Relaxed structures from a DFT study of interstitial Li at the Ga core of the Lomer edge dislocation in GaP (F-43m)

They can include metastable forms and reference structures, such as a clean host or a free molecule. Learned potentials proposed many of the starting structures, and made any amorphous part.

The defect in the dipole's cell (Ga280LiP280, charge +3), relaxed in r2SCAN:
561
Lattice="19.1433 -19.3605 -1.9294 19.1434 19.3605 1.9258 0 0 15.4207" pbc="T T T"
Ga 19.164 -17.3 -0.002
P 17.364 -15.867 -0.002
P 21.181 -15.915 -0.002
Ga 19.658 -11.771 -0.002
Ga 23.495 -11.796 -0.001
Ga 15.911 -11.675 -0.001
Ga 12.148 -11.514 -0.001
P 21.594 -10.387 -0.002
P 25.491 -10.449 -0.003
P 10.207 -10.262 0
P 14.078 -10.265 -0.001
P 17.821 -10.338 -0.001
Ga 8.289 -6.426 0.001
Ga 12.125 -6.425 0
Ga 15.881 -6.315 -0.001
Ga 19.604 -6.227 -0.001
Ga 23.457 -6.207 -0.002
Ga 27.382 -6.119 -0.002
Ga 31.321 -6.119 -0.002
P 10.207 -5.175 0.005
P 6.458 -5.029 0.001
P 13.956 -5.029 0
P 17.663 -4.845 0
P 21.473 -4.828 -0.002
P 25.357 -4.768 -0.002
P 33.345 -4.768 -0.003
P 29.351 -4.652 -0.002
Ga 8.998 -1.171 0.003
Ga 11.417 -1.171 0.003
Ga 5.301 -0.788 0.006
Ga 15.113 -0.788 0.005
Ga 1.453 -0.716 0.001
Ga 18.961 -0.716 -0.001
Ga 22.839 -0.671 -0.002
Ga 35.863 -0.671 -0.003
Ga 26.786 -0.575 -0.002
Ga 31.916 -0.575 -0.003
P 18.783 -18.645 1.925
Ga 17.584 -14.509 1.925
Ga 21.395 -14.546 1.924
P 23.406 -13.196 1.925
P 19.542 -13.137 1.926
P 15.837 -12.997 1.926
Ga 10.207 -8.976 1.925
Ga 14.074 -8.977 1.926
Ga 17.83 -9.001 1.926
Ga 21.605 -8.998 1.925
Ga 25.488 -9.016 1.925
Ga 29.351 -9.018 1.924
P 8.272 -7.714 1.925
P 12.142 -7.714 1.924
P 15.948 -7.629 1.924
P 19.694 -7.594 1.925
P 23.533 -7.611 1.925
P 27.418 -7.557 1.925
Ga 10.207 -3.882 1.92
Ga 6.564 -3.714 1.92
Ga 13.851 -3.713 1.92
Ga 17.483 -3.489 1.925
Ga 21.297 -3.455 1.925
Ga 25.229 -3.371 1.925
Ga 33.473 -3.371 1.925
Ga 29.351 -3.22 1.925
P 8.449 -2.432 1.917
P 11.965 -2.432 1.917
P 4.907 -2.131 1.927
P 15.507 -2.131 1.926
P 19.292 -2.065 1.926
P 23.149 -2.032 1.925
P 35.553 -2.032 1.924
P 27.155 -1.926 1.925
P 31.547 -1.926 1.925
Ga 7.856 1.862 1.921
Ga 12.56 1.861 1.92
Ga 3.878 2.022 1.926
Ga 16.537 2.022 1.924
Ga 20.394 2.06 1.925
Ga 24.177 2.117 1.926
Ga 34.525 2.118 1.924
Ga 27.702 2.573 1.925
Ga 31.001 2.574 1.925
P 10.207 2.997 1.929
P 5.987 3.342 1.927
P 14.428 3.341 1.927
P 18.378 3.446 1.926
P 22.195 3.493 1.926
P 25.759 3.77 1.925
P 32.944 3.771 1.925
P 29.351 4.12 1.925
Ga 8.27 7.44 1.927
Ga 12.145 7.439 1.927
Ga 16.064 7.564 1.928
Ga 19.9 7.589 1.926
Ga 23.647 7.685 1.925
Ga 27.41 7.846 1.925
P 10.207 8.895 1.926
P 14.067 8.911 1.926
P 17.965 8.972 1.927
P 21.738 9.022 1.926
P 25.48 9.095 1.926
Ga 23.678 13.045 1.926
Ga 19.954 13.133 1.926
Ga 16.102 13.153 1.927
P 18.085 14.532 1.926
P 21.895 14.515 1.927
Ga 12.124 -6.432 3.85
P 10.207 -5.173 3.843
P 6.457 -5.037 3.839
P 13.957 -5.036 3.839
P 17.665 -4.848 3.849
Ga 8.999 -1.142 3.798
Ga 11.415 -1.142 3.798
Ga 5.302 -0.784 3.842
Ga 15.112 -0.784 3.841
P 7.414 0.527 3.843
P 13.001 0.527 3.842
Ga 10.207 4.494 3.838
Ga 6.153 4.735 3.85
Ga 14.262 4.734 3.849
Ga 19.166 -17.3 3.851
P 17.365 -15.867 3.853
P 21.184 -15.915 3.852
Ga 19.659 -11.771 3.853
Ga 23.496 -11.797 3.851
Ga 15.913 -11.676 3.853
Ga 12.148 -11.514 3.853
P 21.595 -10.387 3.853
P 25.492 -10.45 3.853
P 10.207 -10.262 3.852
P 14.08 -10.268 3.851
P 17.821 -10.338 3.853
Ga 8.291 -6.432 3.85
Ga 15.887 -6.321 3.851
Ga 19.606 -6.229 3.852
Ga 23.458 -6.207 3.852
Ga 27.382 -6.119 3.852
Ga 31.32 -6.119 3.852
P 21.474 -4.829 3.852
P 25.357 -4.768 3.852
P 33.344 -4.769 3.852
P 29.351 -4.652 3.852
Ga 1.454 -0.715 3.853
Ga 18.961 -0.715 3.851
Ga 22.839 -0.671 3.853
Ga 35.863 -0.67 3.851
Ga 26.786 -0.575 3.853
Ga 31.916 -0.575 3.852
P 3.511 0.673 3.853
P 16.903 0.673 3.851
P 20.775 0.716 3.853
P 24.66 0.786 3.853
P 34.043 0.787 3.852
P 28.232 1.295 3.852
P 30.471 1.295 3.852
Ga 18.163 4.814 3.852
Ga 21.975 4.851 3.853
Ga 25.659 5.089 3.853
Ga 33.044 5.089 3.852
Ga 29.351 5.363 3.852
P 8.247 5.986 3.852
P 12.168 5.986 3.852
P 16.152 6.164 3.854
P 20.016 6.222 3.854
P 23.722 6.363 3.852
P 27.418 6.568 3.852
P 31.284 6.568 3.852
Ga 14.07 10.344 3.854
Ga 17.954 10.361 3.854
Ga 21.729 10.359 3.853
Ga 25.485 10.383 3.853
P 16.026 11.749 3.854
P 23.61 11.731 3.851
P 12.141 11.804 3.854
P 19.864 11.766 3.853
Ga 18.261 15.906 3.853
Ga 22.075 15.871 3.852
P 20.266 17.295 3.853
P 8.464 -2.474 5.699
P 11.95 -2.474 5.699
Ga 7.879 1.875 5.73
Ga 12.536 1.875 5.73
P 18.78 -18.643 5.78
Ga 17.584 -14.509 5.78
Ga 21.396 -14.547 5.779
P 23.407 -13.196 5.779
P 19.543 -13.138 5.78
P 15.837 -12.996 5.781
Ga 10.207 -8.98 5.781
Ga 14.077 -8.983 5.778
Ga 17.831 -9.002 5.781
Ga 21.605 -8.999 5.78
Ga 25.488 -9.015 5.779
Ga 29.351 -9.017 5.779
P 8.269 -7.72 5.775
P 12.145 -7.72 5.774
P 15.949 -7.63 5.78
P 19.694 -7.594 5.78
P 23.533 -7.611 5.78
P 27.418 -7.557 5.78
Ga 10.207 -3.951 5.796
Ga 6.531 -3.752 5.768
Ga 13.884 -3.751 5.768
Ga 17.492 -3.501 5.776
Ga 21.299 -3.457 5.78
Ga 25.23 -3.372 5.78
Ga 33.473 -3.372 5.78
Ga 29.351 -3.221 5.78
P 4.906 -2.137 5.766
P 15.509 -2.137 5.765
P 19.291 -2.066 5.778
P 23.148 -2.032 5.78
P 35.553 -2.032 5.779
P 27.154 -1.926 5.78
P 31.548 -1.927 5.78
Ga 3.884 2.025 5.77
Ga 16.531 2.025 5.769
Ga 20.393 2.06 5.779
Ga 24.177 2.117 5.781
Ga 34.526 2.118 5.779
Ga 27.701 2.573 5.78
Ga 31.001 2.574 5.78
P 10.207 3.013 5.768
P 5.998 3.342 5.779
P 14.416 3.342 5.779
P 18.374 3.446 5.78
P 22.194 3.493 5.781
P 25.758 3.77 5.78
P 32.944 3.77 5.78
P 29.351 4.12 5.78
Ga 8.271 7.439 5.777
Ga 12.144 7.439 5.777
Ga 16.063 7.563 5.78
Ga 19.9 7.589 5.781
Ga 23.646 7.684 5.78
Ga 27.411 7.846 5.78
P 10.207 8.895 5.781
P 14.066 8.91 5.782
P 17.964 8.972 5.781
P 21.737 9.023 5.78
P 25.479 9.092 5.778
Ga 23.672 13.039 5.778
Ga 19.952 13.131 5.78
Ga 16.101 13.153 5.781
P 18.085 14.532 5.78
P 21.893 14.512 5.776
Ga 19.162 -17.301 7.709
P 17.363 -15.866 7.708
P 21.178 -15.913 7.708
Ga 19.659 -11.772 7.708
Ga 23.496 -11.796 7.707
Ga 15.912 -11.676 7.709
Ga 12.149 -11.515 7.709
P 21.594 -10.387 7.707
P 25.491 -10.448 7.707
P 10.207 -10.263 7.709
P 14.079 -10.266 7.708
P 17.821 -10.338 7.708
Ga 8.274 -6.455 7.708
Ga 12.141 -6.455 7.707
Ga 15.889 -6.324 7.708
Ga 19.607 -6.231 7.708
Ga 23.458 -6.208 7.708
Ga 27.382 -6.119 7.708
Ga 31.32 -6.119 7.707
P 10.207 -5.217 7.704
P 6.459 -5.035 7.708
P 13.956 -5.035 7.707
P 17.665 -4.848 7.707
P 21.473 -4.829 7.708
P 25.357 -4.768 7.708
P 33.345 -4.769 7.707
P 29.351 -4.653 7.708
Ga 8.425 -1.422 7.702
Ga 11.988 -1.421 7.702
Ga 5.226 -0.82 7.704
Ga 15.189 -0.82 7.703
Ga 1.442 -0.722 7.709
Ga 18.973 -0.722 7.707
Ga 22.841 -0.672 7.708
Ga 35.861 -0.672 7.707
Ga 26.787 -0.576 7.708
Ga 31.915 -0.575 7.707
P 7.402 0.582 7.696
P 13.013 0.582 7.696
P 3.496 0.688 7.707
P 16.919 0.687 7.707
P 20.779 0.717 7.708
P 24.661 0.786 7.708
P 34.042 0.787 7.707
P 28.232 1.295 7.708
P 30.471 1.295 7.708
Ga 10.207 4.505 7.677
Ga 6.154 4.737 7.701
Ga 14.261 4.736 7.701
Ga 18.162 4.813 7.707
Ga 21.975 4.851 7.708
Ga 25.659 5.089 7.708
Ga 33.044 5.089 7.707
Ga 29.351 5.363 7.707
P 8.246 5.987 7.71
P 12.168 5.986 7.71
P 16.151 6.164 7.708
P 20.015 6.222 7.708
P 23.721 6.364 7.708
P 27.417 6.568 7.707
P 31.285 6.569 7.707
Ga 14.07 10.345 7.708
Ga 17.953 10.361 7.708
Ga 21.727 10.358 7.708
Ga 25.481 10.377 7.705
P 16.026 11.749 7.709
P 23.61 11.731 7.706
P 12.141 11.804 7.709
P 19.864 11.766 7.708
Ga 18.26 15.903 7.708
Ga 22.066 15.86 7.703
P 20.267 17.295 7.706
P 18.782 -18.645 9.637
Ga 17.582 -14.509 9.636
Ga 21.393 -14.546 9.637
P 23.402 -13.192 9.635
P 19.541 -13.137 9.636
P 15.836 -12.996 9.637
Ga 10.207 -8.982 9.637
Ga 14.078 -8.983 9.638
Ga 17.832 -9.003 9.636
Ga 21.606 -8.999 9.635
Ga 25.488 -9.015 9.636
Ga 29.351 -9.017 9.636
P 8.27 -7.721 9.641
P 12.145 -7.72 9.641
P 15.949 -7.631 9.636
P 19.694 -7.594 9.636
P 23.533 -7.611 9.635
P 27.418 -7.556 9.636
Ga 10.207 -3.969 9.619
Ga 13.888 -3.76 9.65
Ga 17.496 -3.505 9.639
Ga 21.3 -3.458 9.636
Ga 25.23 -3.372 9.635
Ga 33.473 -3.372 9.635
Ga 29.351 -3.221 9.635
P 4.906 -2.141 9.644
P 15.509 -2.141 9.643
P 19.291 -2.066 9.637
P 23.148 -2.032 9.636
P 35.553 -2.032 9.635
P 27.155 -1.927 9.635
P 31.548 -1.927 9.635
Ga 3.871 2.022 9.644
Ga 16.544 2.022 9.643
Ga 20.397 2.059 9.637
Ga 24.178 2.117 9.636
Ga 34.524 2.117 9.634
Ga 27.702 2.574 9.635
Ga 31.001 2.574 9.635
P 10.208 3.025 9.646
P 5.975 3.355 9.637
P 14.439 3.354 9.637
P 18.38 3.447 9.636
P 22.196 3.493 9.636
P 25.759 3.77 9.635
P 32.944 3.771 9.635
P 29.351 4.12 9.635
Ga 8.271 7.444 9.637
Ga 12.145 7.443 9.637
Ga 16.063 7.564 9.635
Ga 19.9 7.588 9.636
Ga 23.646 7.684 9.635
Ga 27.41 7.845 9.635
P 10.208 8.897 9.637
P 14.067 8.912 9.636
P 17.964 8.972 9.636
P 21.737 9.022 9.635
P 25.479 9.094 9.635
Ga 23.669 13.036 9.635
Ga 19.951 13.129 9.636
Ga 16.101 13.152 9.636
P 18.085 14.531 9.636
P 21.893 14.512 9.634
Ga 6.526 -3.761 9.65
P 8.466 -2.488 9.704
P 11.947 -2.486 9.704
Ga 7.816 1.87 9.655
Ga 12.598 1.871 9.655
Ga 19.16 -17.301 11.565
P 17.361 -15.866 11.564
P 21.174 -15.913 11.564
Ga 19.658 -11.771 11.564
Ga 23.495 -11.795 11.565
Ga 15.912 -11.676 11.565
Ga 12.148 -11.514 11.565
P 21.593 -10.387 11.563
P 25.491 -10.447 11.564
P 10.207 -10.261 11.566
P 14.079 -10.267 11.566
P 17.821 -10.337 11.564
Ga 8.289 -6.439 11.569
Ga 12.125 -6.439 11.568
Ga 15.89 -6.325 11.566
Ga 19.608 -6.231 11.565
Ga 23.458 -6.208 11.563
Ga 27.382 -6.119 11.563
Ga 31.32 -6.119 11.563
P 10.207 -5.179 11.577
P 6.456 -5.043 11.579
P 13.959 -5.042 11.579
P 17.666 -4.849 11.568
P 21.474 -4.829 11.564
P 25.357 -4.768 11.563
P 33.345 -4.769 11.563
P 29.351 -4.652 11.563
Ga 8.969 -1.204 11.617
Ga 11.444 -1.201 11.618
Ga 5.274 -0.81 11.578
Ga 15.141 -0.81 11.577
Ga 1.45 -0.719 11.568
Ga 18.965 -0.719 11.566
Ga 22.84 -0.672 11.564
Ga 35.862 -0.671 11.563
Ga 26.786 -0.576 11.563
Ga 31.916 -0.575 11.563
P 7.419 0.53 11.578
P 12.997 0.53 11.577
P 3.511 0.675 11.568
P 16.905 0.675 11.566
P 20.776 0.715 11.564
P 24.66 0.786 11.564
P 34.042 0.786 11.562
Li 10.191 1.276 11.594
P 28.232 1.295 11.563
P 30.471 1.295 11.563
Ga 10.209 4.528 11.582
Ga 6.149 4.742 11.569
Ga 14.267 4.741 11.569
Ga 18.166 4.814 11.565
Ga 21.976 4.851 11.564
Ga 25.659 5.089 11.563
Ga 33.043 5.089 11.563
Ga 29.351 5.364 11.563
P 8.241 5.995 11.568
P 12.174 5.995 11.568
P 16.156 6.168 11.564
P 20.018 6.223 11.564
P 23.722 6.364 11.563
P 27.418 6.569 11.563
P 31.284 6.569 11.563
Ga 14.07 10.345 11.565
Ga 17.953 10.36 11.564
Ga 21.726 10.357 11.563
Ga 25.481 10.377 11.565
P 16.026 11.749 11.564
P 23.609 11.729 11.563
P 12.141 11.804 11.565
P 19.864 11.766 11.564
Ga 18.259 15.902 11.564
Ga 22.062 15.855 11.567
P 20.267 17.294 11.565
P 18.782 -18.645 13.492
Ga 17.583 -14.509 13.492
Ga 21.393 -14.547 13.493
P 23.403 -13.193 13.492
P 19.541 -13.137 13.491
P 15.836 -12.996 13.492
Ga 10.207 -8.977 13.494
Ga 14.074 -8.978 13.493
Ga 17.83 -9.002 13.492
Ga 21.605 -8.998 13.492
Ga 25.487 -9.014 13.492
Ga 29.351 -9.017 13.492
P 8.272 -7.715 13.497
P 12.142 -7.715 13.497
P 15.949 -7.63 13.495
P 19.694 -7.594 13.493
P 23.532 -7.61 13.491
P 27.418 -7.556 13.491
Ga 10.207 -3.899 13.505
Ga 6.559 -3.724 13.498
Ga 13.856 -3.723 13.498
Ga 17.487 -3.494 13.494
Ga 21.298 -3.456 13.492
Ga 25.229 -3.371 13.491
Ga 33.473 -3.371 13.49
Ga 29.351 -3.221 13.491
P 8.45 -2.446 13.514
P 11.964 -2.445 13.513
P 4.907 -2.136 13.503
P 15.507 -2.135 13.502
P 19.292 -2.066 13.493
P 23.149 -2.032 13.491
P 35.553 -2.032 13.49
P 27.155 -1.926 13.491
P 31.548 -1.926 13.49
Ga 7.792 1.861 13.534
Ga 12.623 1.86 13.533
Ga 3.864 2.02 13.5
Ga 16.55 2.02 13.498
Ga 20.398 2.06 13.493
Ga 24.179 2.117 13.491
Ga 34.524 2.117 13.49
Ga 27.702 2.573 13.49
Ga 31.001 2.574 13.49
P 10.208 3.017 13.502
P 5.963 3.356 13.495
P 14.452 3.355 13.494
P 18.384 3.447 13.492
P 22.198 3.494 13.491
P 25.759 3.77 13.491
P 32.943 3.771 13.49
P 29.351 4.12 13.49
Ga 8.269 7.444 13.498
Ga 12.146 7.443 13.498
Ga 16.064 7.564 13.494
Ga 19.9 7.589 13.492
Ga 23.646 7.684 13.492
Ga 27.411 7.846 13.491
P 10.208 8.897 13.494
P 14.068 8.913 13.494
P 17.965 8.973 13.492
P 21.738 9.023 13.491
P 25.479 9.093 13.493
Ga 23.668 13.034 13.493
Ga 19.95 13.129 13.493
Ga 16.101 13.152 13.492
P 18.084 14.531 13.492
P 21.892 14.511 13.495
P 7.413 0.514 15.433
P 13.001 0.515 15.433
P 3.509 0.67 15.423
P 16.905 0.671 15.421
P 20.777 0.715 15.419
P 24.66 0.786 15.419
P 34.042 0.786 15.417
P 28.232 1.295 15.418
P 30.471 1.295 15.418
Ga 6.147 4.737 15.429
Ga 14.268 4.736 15.428
Ga 18.165 4.814 15.421
Ga 21.976 4.851 15.419
Ga 25.659 5.089 15.418
Ga 33.043 5.089 15.418
Ga 29.351 5.363 15.418
P 8.244 5.985 15.42
P 12.17 5.984 15.42
P 16.155 6.167 15.421
P 20.018 6.223 15.419
P 23.722 6.364 15.419
P 27.418 6.568 15.418
P 31.284 6.569 15.418
Ga 14.071 10.346 15.421
Ga 17.954 10.361 15.42
Ga 21.728 10.358 15.419
Ga 25.484 10.382 15.419
P 16.027 11.75 15.42
P 23.609 11.73 15.422
P 12.141 11.804 15.42
P 19.864 11.766 15.421
Ga 18.26 15.904 15.42
Ga 22.071 15.866 15.422
P 20.266 17.295 15.42
Ga 10.207 4.499 15.457
